crystal & space group & theory & calculated VBM–CBM gap [eV] \\
\hline
ordered W0.75Mo0.25SeS & Pm & PBE+D3(BJ) & 0.76 \\